Q: What does rev-vdW-DF2 give for AgNCO (space group Cmcm) (remark: doubtful: it relaxed to a cell whose proportions differ from the given one's by over 8%)?
A: The volume is 15.4 Å³ per atom.

Q: What does rev-vdW-DF2 give for iridium nickel silicide (Ir4NiSi2) (space group R-3m) (under biaxial strain of +4.5% in the (0001) plane, other dimensions fixed)?
A: The theoretical band gap is 0.00 eV.

Task: estimate the GGA-PBEsol result for francium osmium fluoride (FrOsF6) (space group R-3m) (-1% (10-10) biaxial strain).
Answer: theoretical band gap 1.27 eV

Q: What does GGA-PBEsol give for MgY2SiO6 (space group R-3) (remark: doubtful)?
A: The hole mass (harmonic mean over directions) is 1.962 m_e.

Q: What does optB86b-vdW give for lanthanum cobalt nickel arsenide (LaCoNiAs2) (space group I-4m2) (-1% uniaxial deformation along [001])?
A: The net moment is 0.11 μB per atom.

Q: What does BLYP give for copper indium aluminum oxide (Cu2InAlO4) (space group P2/m) (remark: doubtful: it includes the strain energy of another functional's geometry)?
A: The energy of formation is -1.64 eV per atom.

Task: estimate the HSE06 hybrid DFT result for magnesium cadmium zinc selenide (MgCd3Zn3Se7) (space group R3m).
Answer: theoretical smallest direct gap 1.857 eV

Q: What does r2SCAN meta-GGA give for barium ruthenium thallium oxide (Ba2RuTlO6) (space group Fm-3m) (remark: not the ground state; doubtful: the gap is so narrow that the bands may be inverted)?
A: The hole mass (harmonic mean over directions) is 2.260 m_e.